crystal & case & method & remark & result \\
\hline
hydroxylated α-cristobalite SiO₂(101) (single silanols, 4.9 OH/nm²) & C atom (in C4H12N, which has no bond to the surface; bonded to 2 H, N and C; one of 2 alike) of reacted HNEt2 (turned into C4H12N (with H from the slab, with no bond to the surface)), coverage 0.61 per nm² & PBEsol ΔSCF on r²SCAN+rVV10 geometries & not checked against measurements; other products may be lower & core-level C 1s binding-energy shift (relative to C bonded to 2 H, N and C in gaseous HNEt2) 0.69 eV \\
clean (110) surface of molybdenum & C atom (in C3H9Si; bonded to 3 H and Si, and to Mo of the surface; one of 2 alike) of reacted SiMe3Cl (split into C3H9Si (on Mo) and Cl (on Mo)), coverage 0.89 per nm² & PBEsol ΔSCF on r²SCAN+rVV10 geometries & not checked against measurements; other products may be lower & chemical shift of the carbon 1s binding energy relative to C with 3 H and one Si as neighbours in chlorotrimethylsilane vapour, with the surface's pre-adsorption work function added -1.45 eV \\
amorphous Al₂O₃ with 7.2 OH groups/nm² & C atom (in C12H31N4W; bonded to N and 3 C; one of 2 alike) of reacted W(NtBu)2(NMe2)2 (turned into C12H31N4W (with H from the slab, on O)), coverage 0.45 per nm² & HSE06 ΔSCF on r²SCAN+rVV10 geometries & not checked against measurements; one small patch, and a learned potential made the glass; the surface is metastable, as it has a lower form; other products may be lower & core-level C 1s binding-energy shift (relative to C bonded to N and 3 C in gaseous W(NtBu)2(NMe2)2) 0.39 eV \\
OH-terminated m-HfO₂(1̄11) (terminal OH: 2.3 nm⁻², bridging OH: 2.3 nm⁻²) & C atom (in C5H13O2Si; bonded to 3 H and O; one of 2 alike) of the adsorbed product of the step O-H* + Si(nPr)(OMe)3 → O-Si(nPr)(OMe)2* + MeOH, coverage 0.76 per nm² & PBEsol ΔSCF on r²SCAN+rVV10 geometries & not checked against measurements; the product may have lower forms & core-level C 1s binding-energy shift (relative to C bonded to 3 H and O in gaseous Si(nPr)(OMe)3) -1.04 eV \\
O(2×2)/Ru(0001) surface with hcp-site O at 1/4 ML coverage & C atom (bonded to O and 2 C, and to Ru of the surface) of intact adsorbed hexafluoroacetylacetone (enol), coverage 0.99 per nm² & r²SCAN ΔSCF on r²SCAN+rVV10 geometries & not checked against measurements & core-level C 1s binding-energy shift (relative to C bonded to O and 2 C in gaseous Hhfac, 1.23, 1.43 and 1.54 Å from its heavy neighbours, after adding the adsorbate-free surface's work function) -3.87 eV; initial-state part of the C 1s shift (relative to C bonded to O and 2 C in gaseous Hhfac, 1.23, 1.43 and 1.54 Å from its heavy neighbours, after adding the adsorbate-free surface's work function) -0.71 eV; final-state (screening) part of the C 1s shift (relative to C bonded to O and 2 C in gaseous Hhfac, 1.23, 1.43 and 1.54 Å from its heavy neighbours, after adding the adsorbate-free surface's work function) -3.16 eV \\
Si(100)-2×1 surface saturated with H–Si–Si–OH dimers, all oriented the same way within a row & C atom (in C4H8O; bonded to 3 H and C) of reacted butanal (inserted into a surface Si-Si bond), coverage 0.85 per nm² & r²SCAN ΔSCF on r²SCAN+rVV10 geometries & not checked against measurements; other products may be lower & core-level C 1s binding-energy shift (relative to C bonded to 3 H and C in gaseous butanal) -1.33 eV; initial-state part of the C 1s shift (relative to C bonded to 3 H and C in gaseous butanal) -0.12 eV; final-state (screening) part of the C 1s shift (relative to C bonded to 3 H and C in gaseous butanal) -1.21 eV \\